{"compound": "MnCo2Si", "system": "(110) film, about 8 Å thick", "method": "optB86b-vdW", "magnetic moment [μ_B/atom]": 1.09}
{"compound": "K₂PtSi₂ (112̄0) surface", "space_group": "No. 164", "system": "5.7 Å thick film", "method": "SCAN", "E_vac − E_CBM [eV]": 2.58}
{"compound": "AuCuSn₂", "space_group": "No. 164", "method": "GGA-PBEsol", "mean atomic volume [Å^3/atom]": 20.3}
{"compound": "ZrTi₃O₈", "space_group": "No. 21", "system": "neutral oxygen vacancy (site 1 of 3), 36 atoms per supercell", "method": "GGA-PBE", "remark": "doubtful: the moment doesn't fit the electron count, so bands are partly filled on this k-mesh", "M_tot per cell [Bohr magnetons]": 1.333, "maximum atom-resolved spin moment [Bohr magnetons]": 0.121}
{"compound": "SnSi₃C₄", "space_group": "No. 215", "system": "boron-for-carbon substitution, site fraction 1/16", "method": "r²SCAN", "substitution energy E_sub [eV]": 1.61}
{"compound": "Mg₂Ga₃AlO₈", "space_group": "No. 44", "method": "LDA", "cell parameter a [Å]": 5.735, "lattice parameter b [Å]": 5.825, "unit-cell edge length c [Å]": 8.130}
{"compound": "MnFeAl₂F₁₀", "space_group": "No. 12", "method": "PBE+U", "maximum atom-resolved spin moment [Bohr magnetons]": 4.709}
{"compound": "HfZrSi₂O₈", "space_group": "No. 82", "system": "neutral zirconium vacancy, 60 atoms per supercell", "method": "HSE", "theoretical largest gap near E_F [eV]": 3.823, "theoretical ε(lowest unoccupied) − ε(highest occupied) [eV]": 1.721, "M_tot per cell [Bohr magnetons]": 4, "maximum atom-resolved spin moment [Bohr magnetons]": 0.455}
{"compound": "GaAlP₂", "space_group": "No. 115", "system": "zinc-for-gallium substitution, site fraction 1/8", "method": "PET-OMat-S+D3(BJ) (machine-learned potential)", "substitution energy E_sub [eV]": 0.78}
{"compound": "In₃GaSe₄", "space_group": "No. 8", "system": "nanosheet, 1 layer thick", "method": "LDA", "remark": "doubtful", "ionization potential (IP) [eV]": 6.13}
{"compound": "galena (PbS)", "space_group": "No. 225", "system": "(110) surface, 6.3 Å thick film", "lab value": "PbS (Fm-3m): work function = 4.8 eV", "method": "GGA-PBE", "electron work function [eV]": 4.23}
{"compound": "HgZnTe2", "space_group": "P3m1", "system": "As substituting for Te (next to 1 Hg and 3 Zn), 1 in 18", "method": "SevenNet-0 (machine-learned potential)", "substitution energy E_sub [eV]": 0.71}
{"compound": "Hf₂ZrTaO₈", "space_group": "No. 38", "system": "neutral tantalum interstitial, 24 atoms per supercell", "method": "GGA-PBEsol", "greatest distance moved by any host atom [Å]": 0.337}
{"compound": "L11 NiCu", "space_group": "R-3m", "system": "(11-20) surface, 7.4 Å film", "method": "GGA-PBEsol", "γ_surf [J/m2]": 2.36}
{"compound": "BaCd₂Sb₂ (101̄1) surface", "space_group": "No. 164", "system": "3.7 Å thick film", "method": "PET-OMat-S (machine-learned potential)", "γ_surf [J/m2]": 0.32}
{"compound": "GeSb2Te4", "space_group": "R3m", "method": "r2SCAN+rVV10", "cell parameter a [Å]": 4.247, "unit-cell edge length c [Å]": 42.01}